Formula; Space group; Case; Functional; Remark; Result
(101)-oriented alpha-cristobalite SiO₂ with 4.9 Q3 Si-OH surface sites per nm²; -; band of the symmetric C-H stretch of CH3 bonded to Si (3 modes per cell) at the reacting site before the step O-SiMe3* + AlMe2(OiPr) → O-AlMe(OiPr)* + SiMe4 (earlier: SiMe3(NMe2) binds at O-H and loses NMe2 as HNMe2), 1.6 nm² supercell; PBEsol; such values missed their lab check in r2SCAN+rVV10; mean harmonic wavenumber weighted by IR intensity 2945 cm⁻¹
zinc-blende InP; F-43m; C on P's site next to a vacancy of P, charge 0, C1 symmetry, local vibrational mode: the 3rd highest of 3, mainly a stretch of In-C; HSE06 at r²SCAN's lattice; -; harmonic vibrational frequency (64-site supercell, single k-point) 483 cm⁻¹
amorphous InGaZnO₄ slab bearing 6.9 OH per square nanometer of surface; -; band of the O-H stretch of OH bonded to Ga (one mode per cell) at the reacting site before the step O-GaMe2* + H2O → O-GaMe(OH)* + CH4 (earlier: GaMe3 binds at O-H and loses Me as CH4), 1.2 nm² supercell; r²SCAN+rVV10; "such values missed their lab check in r2SCAN+rVV10; one small patch, and a learned potential made the glass"; "harmonic frequency ω 3814 cm⁻¹; band position with Morse anharmonic correction 3628 cm⁻¹; harmonic vibrational frequency upon H-to-D isotopic substitution 2776 cm⁻¹"
amorphous HfO2 with 6.7 OH per nm²; -; "band of the bend of OH bonded to two Hf (the higher in wavenumber of 2 such; one mode per cell) at the reacting site after the step O-H* + SiMe3(NMe2) → O-SiMe3* + HNMe2, 1.2 nm² cell"; PBEsol; "such values missed their lab check in r2SCAN+rVV10; one small patch, and a learned potential made the glass; the product may have lower forms"; harmonic frequency ω 967 cm⁻¹
(2×1) reconstruction of clean Si(001); -; band of the antisymmetric deformation of GeH3 bonded to Si (2 modes per cell) at the reacting site after the step GeH4(g) → GeH3* + H* (at the two atoms of one dimer (bare Si and bare Sn)), 2.4 nm² supercell; r²SCAN+rVV10; the product may have lower forms; "mean harmonic wavenumber weighted by IR intensity 875 cm⁻¹; harmonic vibrational frequency upon H-to-D isotopic substitution 622 cm⁻¹"
β-Si₃N₄(101̄0) with 4.5 NH₂/nm² and 4.5 NH/nm²; -; gain peak (mostly the antisymmetric N-C stretch of CH3 bonded to N) in the infrared difference spectrum (after less before, reacting groups only, field normal to the surface, 20 cm-1 line width) of the step N-H* + Hf(NMe2)4 → N-Hf(NMe2)3* + HNMe2, 1.3 nm² supercell; r²SCAN+rVV10; "such values missed their lab check in r2SCAN+rVV10; the product may have lower forms"; harmonic frequency ω 1178 cm⁻¹
Ir(111) (clean); -; band of the antisymmetric C-H stretch of CH3 bonded to Al (2 modes per cell) at the reacting site before the step Cl* + AlMe2* → AlMe2Cl (earlier: AlMe2Cl monomer dissociates at its bond to Cl), 1.0 nm² supercell; rev-vdW-DF2; such values missed their lab check in r2SCAN+rVV10; mean harmonic wavenumber weighted by IR intensity 3016 cm⁻¹